1. TeSe<sub>3</sub>O (P1): AM05 average electron effective mass 1.07 m0
2. NaLi<sub>2</sub>VO<sub>4</sub> (I-42m): r2SCAN average electron effective mass 2.22 m0
3. Zn<sub>2</sub>SnSiP<sub>4</sub> (I-4): r2SCAN average electron effective mass 0.40 m0
4. InGa<sub>3</sub>PSbAs<sub>2</sub> (Pmm2): HISS (remark: doubtful) average electron effective mass 0.08 m0
5. CsAg<sub>2</sub>F<sub>3</sub> (Immm): PBEsol average electron effective mass 0.43 m0
6. ZnCN2 (R-3m): GLLB-SC average electron effective mass 0.68 m0
7. SrCaW<sub>2</sub>O<sub>8</sub> (I-4): HSE06 (remark: doubtful) average electron effective mass 3.02 m0
8. Mg<sub>4</sub>HfGeO<sub>8</sub> (F-43m): MGGAC average electron effective mass 0.37 m0